Computed values

[SOGGA] Co3NiSi2 [Pmn21]: density of states N(E) averaged over approximately EF ± 0.4 eV = 0.834 states/eV per atom, electron spin polarization in an energy window around EF = -19.81 %, largest local spin magnetic moment μ_spin = 0.563 μB
[HSE06] Hf2Ti2C3N [R-3m], (11-20) surface, 6.3 Å film: density of states N(E) averaged over approximately EF ± 0.2 eV = 0.296 states/eV per atom
[PBEsol] LaPd6In [P4/mmm], neutral Pd vacancy (next to 2 In, 2 La and 8 Pd), 32-atom cell, from the pure elements: formation enthalpy = 1.25 eV
[TASK] NaLiSeO4 [I-4], (100) surface, 5.3 Å film: electron affinity χ = 0.54 eV